Formula & Space group & Theory & Compression modulus [GPa] \\
\hline
LiCoSiO4 & C2 & r2SCAN+U & 68 \\
B9Re3Ru2W & No. 186 & r²SCAN & 339 \\